crystal & system & functional & remark & computed E$_{gap}$ (counting any defect levels) [eV] \\
\hline
rock salt Al0.67Sc0.33N with La on 8.33% of the cation sites & stress-free, one quasi-random Al28Sc16La4N48 cell & HSE06 on r²SCAN+rVV10 geometries & this method missed its lab check & 2.33 \\